{"formula": "underdense amorphous InGaZnO4 of density 4.75 g/cm³", "case": "hydroxyl's O at interstitial H (charge +1)", "xc": "r2SCAN with half a core hole", "remark": "such values missed their lab check; a learned potential made the glass; some sites include a lasting rearrangement of the glass", "normalized first moment of the O K-edge XAS (528 to 548 eV, 1 eV broadening, aligned to the measured ZnO peak), averaged across the 3 sites with bonds to 2 In and 1 Zn [eV]": 539.59, "normalized first moment of the O K-edge XAS (528 to 548 eV, 1 eV broadening, aligned to the measured ZnO peak), averaged across the 6 sites with bonds to 1 In and 2 Zn [eV]": 540.02, "O K-edge XAS onset shift vs. the same atom without the defect (mean of 16 sites) [eV]": 2.19, "ΔE_onset (O K-edge XAS, same atom with defect minus without, min over 16 sites) [eV]": 1.38, "edge-onset shift ΔE in the O K-edge absorption spectrum versus the same atom in the defect-free host, highest of 16 sites [eV]": 3.21, "O K-edge NEXAFS onset shift scatter (1σ, N = 16 sites) [eV]": 0.50}
{"formula": "amorphous mixed oxide of indium, gallium and zinc in the atomic proportions 1:3:6", "case": "O atom (of those within 4 Å) whose 1s level changes most at an O vacancy (charge +2)", "xc": "LAK with a full core hole on r2SCAN geometries", "remark": "such values missed their lab check; a learned potential made the glass; some sites aren't minima in HSE06; some sites include a lasting rearrangement of the glass", "site-averaged O K-edge XANES centroid for O coordinated by 1 In + 1 Ga + 1 Zn (3 sites, range 528–548 eV, broadening 1 eV, aligned to the experimental ZnO peak) [eV]": 538.43, "site-averaged O K-edge XANES centroid for O coordinated by 1 In + 1 Ga + 2 Zn (4 sites, range 528–548 eV, broadening 1 eV, aligned to the experimental ZnO peak) [eV]": 538.45, "O K-edge XAS onset shift vs. the same atom without the defect (mean of 17 sites) [eV]": -0.30, "ΔE_onset (O K-edge XAS, same atom with defect minus without, min over 17 sites) [eV]": -1.20, "edge-onset shift ΔE in the O K-edge absorption spectrum versus the same atom in the defect-free host, highest of 17 sites [eV]": 0.37, "O K-edge NEXAFS onset shift scatter (1σ, N = 17 sites) [eV]": 0.45}